Simulation summary

The band of the Al-Cl stretch of Cl bonded to Al (one mode per cell) at the reacting site after the step MoOCl4 → MoOCl3* + Cl* on pristine Al(111) slab (cell area 1.1 nm²) was studied in r2SCAN+rVV10 (remark: the product may have lower forms), where its mean internuclear distance r of the bonds taking part in the stretch equals 2.181 Å and its Cartesian spring constant between the bonded atoms along the internuclear axis equals 9.7 eV/Å².
Co dopant at the coincident-lattice interphase boundary between Ru(0001) and body-centred cubic Ta(110) (1 solute per 0.76 nm², 6:5 surface unit cell match, twist angle 19.5°, Ta strain 0.2% and -1.8%) was studied in PBEsol (remark: the same calculation in r2SCAN missed its lab check; an idealized interface, with no sites tried inside the Ta; the conductor would break within itself first), where its solute-induced change in the work of separation per solute atom in the Rice-Wang model, solute on the Ta side after fracture (negative = embrittling) equals 0.26 eV.